HfSnSSe3 (P3m1) / PET-OMat-S+D3(BJ) (machine-learned potential) / elastic tensor component C44: 13.00 GPa / polycrystalline Poisson's ratio ν (Hill average): 0.237
LuNi2P2 (P-3m1) / DFT (PBEsol) / ρ(300 K): 20.8 μΩ cm
CdAl2GeSbAs3 (Cm) / DFT-LDA / cell volume per atom: 24.6 Å³ per atom
RbCsSc2S4 (P-6m2) / DFT (PBEsol) (remark: without LO-TO splitting) / highest-frequency Γ mode without LO–TO splitting: 359 cm^-1
LiCaP (P-62m) / PET-MAD-S 1.6+D3(BJ) (machine-learned potential) / cell volume per atom: 19.0 Å³ per atom
AlNb2C2 (Immm), cell parameters taken from ZrNb2C2 / r2SCAN meta-GGA / minimum optical phonon frequency ω_min at the Γ point (imaginary modes negative): 85.03 cm^-1
K3SH (Pm-3m) / DFT-LDA / minimum optical phonon frequency ω_min at the Γ point (imaginary modes negative): 44.50 cm^-1
SrIn2Se4 (I422), cell parameters taken from CaIn2Se4 / r²SCAN+D3(BJ) / calculated band gap Eg: 2.09 eV
Rh5Co (P4/mmm), at 6 GPa / PBEsol+DMFT / largest paramagnetic-state d-shell local moment at long times: 0.826 μ_B / largest instantaneous d-shell magnetic moment: 1.697 μ_B / mass enhancement m*/m: 1.572
T-YNbO4, +1.5% uniaxial deformation along [001], cell otherwise fixed / r²SCAN+D3(BJ) / minimum optical phonon frequency ω_min at the Γ point (imaginary modes negative): 106.3 cm^-1 / average high-frequency dielectric constant: 4.403 / n∞ (orientational average): 2.098 / birefringence n∥ − n⊥ relative to the optic axis: -0.061
La4N2S3 (C2/c) / r2SCAN meta-GGA / cell volume per atom: 23.8 Å³ per atom
Cu2GeO2 (C2/c) / r2SCAN meta-GGA (remark: doubtful) / directionally averaged hole effective mass (harmonic mean): 1.380 mₑ